Simulation summary

When the gas-phase reaction BMe2(OtBu) → BMe2(OH) + Me2C=CH2 is calculated with r²SCAN-D4//PBE0-D3(BJ) (remark: not checked against measurements), the reaction enthalpy ΔHr at T = 298 K is 50.9 kJ/mol.
We ran DD-PBE0 on HSE06 geometries on a vacancy of Al in theta-Al2O3 [C2/m] (charge -2, spin 1/2, on the Al site with 4 O at a mean 1.77 Å, about Cs symmetry, nucleus: Al with 4 O at 1.75 to 1.77 Å, 4.31 Å from the atom with the most spin, mean of 2 alike) (remark: the sign means little, as η is near 1) and found that its ²⁷Al CQ is 5.54 MHz.
We ran rev-vdW-DF2 on r²SCAN+rVV10 geometries on H2/SiO2 (single molecule on a pristine free-standing hexagonal bilayer) (remark: r2SCAN+rVV10 missed its lab check on the few such cases measured; partly strain, at r2SCAN+rVV10's lattice constant) and found that its relative energy of the membrane-crossing TS (free gas + sheet = 0) is 0.206 eV, its through-plane migration barrier (physisorbed state → TS) is 0.266 eV and its energy needed to climb from the intrapore minimum to the highest point on the way through is 0.292 eV.
We ran RPBE ΔSCF on r²SCAN+rVV10 geometries on a Mo atom (in F4Mo; bonded to 4 F, and to W of the surface) of reacted MoF6 (split into F4Mo (on W) and 2 × F (on W)) on bare W(110) (coverage 0.88 per nm²) (remark: its lab check passed, but had no case like this; its calibration, in a metal, may not carry over; other products may be lower; less sure for a transition metal in a compound) and found that its binding energy of the Mo 3d5/2 photoemission line (zero at the Fermi level, calibrated using one measured line) is 228.77 eV.
When a loss peak (mostly the Si-H stretch of SiH bonded to three Si) in the infrared difference spectrum (after less before, reacting groups only, field normal to the surface, 20 cm-1 line width) of the step Si-H* + SiCl4 → Si-SiCl3* + HCl on dimerized Si(100) slab (2×1 reconstruction, one terminal H per dimer atom) (1.2 nm² cell) is calculated with r²SCAN+rVV10 (remark: the product may have lower forms), the vibrational frequency in the harmonic approximation is 2160 cm^-1.
When (Gd, Ta)-codoped t-Hf0.5Zr0.5O2 (P42/nmc) with dopants on 6.25% and 6.25% of cation sites, respectively (stress-free, one quasi-random Hf14Zr14Gd2Ta2O64 cell) is calculated with HSE06 (remark: not checked against measurements; the tetragonal cell is distorted, and is tetragonal only on average; 4f levels left out), the calculated bandgap (counting any defect levels) is 5.70 eV.
We ran r²SCAN+rVV10//rev-vdW-DF2 on the Al3Nb (1 0 3) surface [I4/mmm, no. 139] (outer planes as cut: Nb/Al/Al/Al at depths of 0.0/0.6/1.2/1.7 Å, axes: 3.8 × 3.8 × 8.6 Å) (remark: not checked against measurements) and found that its surface energy per unit area (at mid-range chemical potentials) is 3.16 J/m².
We ran LDA + Kubo-Greenwood on PBEsol geometries on Ti randomly substituted for Si in TiSi2 [Cmcm, no. 63] (3.0 per 100 lattice sites, or 5% of the Si sites, atoms at rest, averaged over directions) (remark: not checked against measurements) and found that its residual resistivity ρ0 is 121 μΩ-cm and its ρ_res/c (c = defect concentration) is 40 μΩ cm per % of sites.
When an S atom (bonded to 2 Ru and Al of the surface) of reacted COS (split into CO (on Ru) and S (on Al and Ru)) on clean RuAl(110) (coverage 1.00 per nm²) is calculated with r²SCAN on r²SCAN+rVV10 geometries (remark: other products may be lower), the Q_Bader of S (ground state) is -0.75 e, the Bader charge on S in the core-hole state, including the charge of the hole is -0.62 e and the extra electrons in the adsorbate's Bader volumes with the core hole relative to the ground state (overestimate of charge transfer) is 0.89.
When the reactant complex of the gas-phase ligand exchange MoO2F2 + Al(CH3)3 → MoO2(CH3)F + Al(CH3)2F (singlet) is calculated with ωB97X-D3(BJ), the interatomic distance R(Mo-F) for the bond cleaved during the reaction is 1.84 Å, the MBO of the Mo–F bond that breaks in the reaction is 0.88, the interatomic distance R(Al-C) for the bond cleaved during the reaction is 2.06 Å, the MBO of the Al–C bond that breaks in the reaction is 0.66, the Mo–C distance (bond formed in the reaction) is 2.57 Å and the Mayer bond index of the Mo-C bond that the reaction creates is 0.45.
We ran r²SCAN on MoSi2 [I4/mmm, no. 139] (C11b structure, under a constant hydrostatic pressure of 4 GPa, in tension along [001], other stresses relaxed, stress and strain counted from the hydrostatic state) and found that its transverse strain along [100] at 1% tensile strain is -0.2 %, its transverse strain along [100] at 2.5% tensile strain is -0.5 %, its transverse strain along [100] at 5% tensile strain is -0.9 %, its transverse strain along [100] at 7.5% tensile strain is -1.3 % and its transverse strain along [100] at 10% tensile strain is -1.7 %.
When a surface Si atom (bonded to 3 N, and to I of the adsorbate; 1.5 Å below the adsorbate-free surface's top heavy atom) beside reacted HfI4 (split into HfI3 (on N) and I (on Si)) on non-crystalline Si3N4 functionalized with NH2 at 4.3 groups/nm² and NH at 4.3 groups/nm² (coverage 0.86 per nm²) is calculated with r²SCAN+rVV10 (remark: one small patch, and a learned potential made the glass; the surface is metastable, as it has a lower form; other products may be lower), the minimum bond distance r_min(Si–N) is 1.71 Å, the longest Si-N bond distance is 1.88 Å and the substrate–adsorbate bond distance d(Si–I) is 2.46 Å.
When a single gas-phase pair of neutral O and Ni atoms (lowest electronic state found, relative to the separate atoms) is calculated with scalar-relativistic MP2 (remark: not checked against measurements), the interaction energy at a separation of 0.9 Å is 39.47 eV, the interaction energy at a separation of 1 Å is 21.39 eV, the interaction energy at a separation of 1.1 Å is 10.22 eV, the interaction energy at a separation of 1.2 Å is 3.015 eV, the interaction energy at a separation of 1.3 Å is -0.492 eV and the interaction energy at a separation of 1.4 Å is -2.004 eV.
When an O atom (bonded to 1 Ga and 3 Zn at 1.90 to 2.08 Å) in amorphous InGaZnO4 (defect-free, quenched sample 3) is calculated with r²SCAN with semicore states (remark: such values missed their lab check; a learned potential made the glass), the NQCC C_Q for ¹⁷O is -3.33 MHz.
When Ru on Al's site in wurtzite AlN [P63mc] (net spin 0 μB at charge +1 and 1 μB at charge 0) is calculated with HSE06 (remark: such barriers missed their lab check, and real ones can be far lower), the nonradiative electron capture barrier in the Marcus approximation, charge state +1 before capture is 1.34 eV, the height of the crossing point above the initial-state minimum in the configuration coordinate diagram, hole capture at q = 0 is 1.46 eV and the Marcus-theory energy barrier to hole capture, initial charge 0 is 1.28 eV.
When Be-Hf co-doped wurtzite AlN with 8.33% Be and 8.33% Hf on the cation sites (stress-free, one quasi-random Al40Be4Hf4N48 cell) is calculated with r²SCAN+rVV10, the mean Z*⊥(Al), perpendicular to c is 2.56 e, the Z*33(Al), mean, with axis 3 along c is 2.74 e, the mean Z*⊥(Be), perpendicular to c is 1.83 e, the Z*33(Be), mean, with axis 3 along c is 1.94 e, the mean Z*⊥(Hf), perpendicular to c is 3.53 e and the Z*33(Hf), mean, with axis 3 along c is 4.09 e.
When an O atom (bonded to 2 In and 1 Ga; 2.73 Å from the defect) at interstitial H (charge -1; as H on metal; nearest metals In at 1.8 Å, In at 2.6 Å, In at 3.2 Å, In at 3.4 Å and Ga at 3.4 Å) in amorphous In-Ga-Zn oxide (In:Ga:Zn = 1:2:1) is calculated with r²SCAN (remark: such values missed their lab check; a learned potential made the glass; usually not the lowest form at this charge), the NQCC C_Q for ¹⁷O is 4.71 MHz and the asymmetry parameter of the nuclear quadrupole interaction is 0.73.
We ran harmonic transition-state theory on rev-vdW-DF2 on the reaction NO* → N* + O* on Si-terminated tetragonal WSi2(112) (remark: this method missed its lab check on barriers; the surface itself rearranges) and found that its 200 °C forward rate constant, log10(k/s⁻¹) is 11.3, its 300 °C forward rate constant, log10(k/s⁻¹) is 11.7, its 400 °C forward rate constant, log10(k/s⁻¹) is 11.9 and its log10 of the reverse rate constant in s⁻¹ at 300 °C, per site at unit coverages is -11.4.
We ran PBE0-D3(BJ)//ωB97X-D3(BJ) on the gas-phase reaction SiCl3(CH2CH2CH3) + SiH(OSiH3)3 → Si(OSiH3)3(SiCl2(CH2CH2CH3)) + HCl (second reactant: a molecular model of a hydride; surface modeled: silica) (remark: not checked against measurements) and found that its ΔH‡(298 K) relative to separated reactants on the singlet surface is 212.5 kJ/mol.
We ran optB88-vdW//rev-vdW-DF2 on the dissociation of adsorbed CH2 into adsorbed CH and H on Mo(321) (remark: not checked against measurements) and found that its energy of reaction with all species adsorbed separately is -0.67 eV.
When a Ga atom (bonded to 4 O; 3.48 Å from the defect) at interstitial H (charge -1; as a hydroxyl; nearest metals In at 2.4 Å, Zn at 2.5 Å, In at 2.6 Å, Zn at 2.6 Å and Ga at 3.5 Å) in amorphous phase of In-Ga-Zn-O with 1:1:4 cation stoichiometry is calculated with HSE06 on r²SCAN geometries (remark: such values missed their lab check; a learned potential made the glass; it may ionize in a larger cell; metals trap two of the electrons, and in HSE06 such forms are almost never as stable as charge +1; the sign means little, as η is near 1), the ⁷¹Ga quadrupolar coupling constant C_Q is -17.7 MHz.
When the gas-phase reaction Al(EtCp) → AlH + cyclo[C(CHCH3)CHCHCHCH] is calculated with r²SCAN+rVV10//PBE0-D3(BJ) (remark: the same calculation in ωB97M-V missed its lab check on main-group barriers; the saddle lies below the separated products), the transition-state enthalpy relative to reactants at 298 K, one step is 187.5 kJ/mol.
We ran BEEF-vdW on rescaled rev-vdW-DF2 geometries on S-substituted Ru(0001) (one host atom replaced in the top layer) (remark: the same calculation in rev-vdW-DF2 missed its lab check on pure metals) and found that its substitution energy ΔE_sub (S reservoir: H2S gas minus H2, Ru reservoir: solid Ru) is -0.50 eV and its E_segr from a like site at 4.2 Å depth to this site (negative if exothermic) is -2.47 eV.
When the gas-phase dissociative electron attachment e⁻ + Co(CO)(NO)(PF3) → Co(CO)(PF3)⁻ + NO is calculated with B2GP-PLYP-D3(BJ)//ωB97X-D3(BJ) (remark: not checked against measurements; a ground state's spin is unsure), the 0 K thermochemical limit for the reaction is 0.90 eV.